| compound | system | method | remark | weakest principal silicon-29 hyperfine coupling [MHz] | middle principal silicon-29 HFC value by magnitude [MHz] | largest-magnitude principal component of A(²⁹Si) [MHz] |
|---|---|---|---|---|---|---|
| Si-I | Mn(i)-Au(Si), charge 0, spin 2, about Cs symmetry, nucleus: Si with 4 Si at 2.33 to 2.36 Å, 4.83 Å from the atom with the most spin, mean of 2 alike | HSE06 hybrid DFT | sensitive to the k-mesh; the isotropic part lacks core polarization | -5.89 | -5.94 | -7.40 |
| 4H-SiC | Au(i) center, 4H polytype, charge +2, spin 1/2, about Cs symmetry, nucleus: Si with 4 C at 1.83 to 1.90 Å, 1.83 Å from the atom with the most spin | HSE06 hybrid DFT | the isotropic part lacks core polarization | 21.5 | 21.6 | 22.3 |